* Ti₃Ru₄Si(011̄8) in #166: r²SCAN surface formation energy 2.8 J/m2
* BiAuO₂(0 0 1) in #11: r²SCAN surface formation energy 0.2 J/m2
* MgZnGe₂As₄(1 0 3) in #82: r²SCAN+rVV10 (remark: may be polar) surface formation energy 0.9 J/m2
* Tm₃Au₃Sb₄(3 1 0) in #220: r²SCAN surface formation energy 0.9 J/m2
* Y₄NiAg(1 0 0) in #216, ISPIN = 1: r²SCAN surface formation energy 1.2 J/m2
* Ni₄SnSb₁₂(3 1 0) in #204, ISPIN = 1: r²SCAN surface formation energy 0.5 J/m2
* Sr4Cd3Si5 in P-6m2, (11-28) surface: r²SCAN surface formation energy 0.8 J/m2
* OsGa₃(2 1 2) in #136: r²SCAN (remark: may be polar) surface formation energy 1.6 J/m2
* Ag₂HgSiTe₄(1 0 2) in #121: r²SCAN+rVV10 surface formation energy 0.4 J/m2
* RbCd₄P₃(1 0 3) in #123: r²SCAN+rVV10 surface formation energy 0.5 J/m2
* ThNiAl(202̄1) in #189, ISPIN = 1: r²SCAN surface formation energy 1.5 J/m2
* paraelectric lithium tantalate(011̄8): r²SCAN surface formation energy 1.2 J/m2
* Cu₈GeS₆(0 1 0) in #33: r²SCAN surface formation energy 0.3 J/m2
* V3Se in I-42m, (110) surface: r²SCAN surface formation energy 0.3 J/m2
* LiRhGeO₄(0 0 1) in #74: r²SCAN surface formation energy 1.5 J/m2
* LuMn₃B₂(202̄1) in #191: r²SCAN surface formation energy 2.2 J/m2